Calculated properties

Ba$_{2}$SrB$_{6}$O$_{12}$ (R$\bar{3}$c, No. 167), at 300 K by r²SCAN -> intragranular κ$_{lat}$ along the a axis (grain size 100 nm) 1.7 W/m-K, lattice thermal conductivity along the b axis within a single 100 nm grain 1.7 W/m-K, κ$_{L}$ along c in a single 100 nm grain 1.4 W/m-K
intermetallic Mn$_{2}$Pd$_{9}$Au (P4/mmm, No. 123), recoil-free γ-ray resonance absorption by gold-197 by r²SCAN -> Au quadrupole splitting 0.18 mm/s, Au-site V$_{zz}$ 1.73 ×10²¹ V/m², (V$_{xx}$ − V$_{yy}$)/V$_{zz}$ at the Au site 0.00